{"formula": "SeS2", "sg": "P1", "xc": "HSE06+D3", "lowest zone-centre optic mode frequency (negative when imaginary) [cm^-1]": 34.58}